Crystal & Space group & Case & Functional & Average DOS within approximately ±0.4 eV of the Fermi level [states/eV per atom] \\
\hline
Y$_4$ZrSi$_3$ & P$\bar{3}$1m & substitutional Nb impurity at the Zr site, 1 in every 4 substituted & rVV10 & 0.770 \\
La$_2$AgAu$_3$Sn$_4$ & P$\bar{4}$m2 & neutral Au antisite on the La site, supercell size: 30 atoms & HSE & 0.304 \\
NaHf$_3$O$_6$ & Cm & - & r²SCAN & 0.303 \\
Y$_2$Ir$_3$Ga & R$\bar{3}$m & neutral Ir antisite on the Y site, supercell size: 48 atoms & optB88-vdW & 0.660 \\